DFT results

Calculations on an O self-interstitial in baddeleyite-type hafnium oxide (charge state 0, at the O site coordinated by 3 Hf at 2.04–2.14 Å) with DFT (r2SCAN) (remark: such values missed their lab check, which had only other elements; the frozen core may make Hf's shifts 10 to 20% too large) yield a Hf 4f EB(defective) − EB(pristine) in the initial-state picture for an atom 2.2 Å from the defect centre of 0.30 eV, a Hf 4f EB(defective) − EB(pristine) in the initial-state picture for an atom 2.3 Å from the defect centre of 0.20 eV, a Hf 4f EB(defective) − EB(pristine) in the initial-state picture for an atom 2.5 Å from the defect centre of 0.26 eV, an average change in hafnium 4f binding energy from its perfect-crystal value for 2 atoms 3.1 Å from the defect center (initial-state approximation) of 0.04 eV and a Hf 4f EB(defective) − EB(pristine) in the initial-state picture for an atom 3.3 Å from the defect centre of 0.03 eV.
With DFT (r2SCAN), we obtain for a Ga-on-Hf substitution paired with H at an interstitial site in ordered Hf0.5Zr0.5O2 (space group Pc) (defect with net charge 0 in the polar orthorhombic polymorph, (001) planes occupied alternately by hafnium and zirconium) (remark: such values missed their lab check, which had only other elements) a Hf 4f EB(defective) − EB(pristine) in the initial-state picture for an atom 3.2 Å from the defect centre of 0.16 eV, a Zr 3d EB(defective) − EB(pristine) in the initial-state picture for an atom 3.3 Å from the defect centre of 0.12 eV, a Hf 4f EB(defective) − EB(pristine) in the initial-state picture for an atom 3.4 Å from the defect centre of -0.18 eV, a Zr 3d EB(defective) − EB(pristine) in the initial-state picture for an atom 3.4 Å from the defect centre of -0.21 eV and a Zr 3d EB(defective) − EB(pristine) in the initial-state picture for an atom 4.2 Å from the defect centre of -0.07 eV.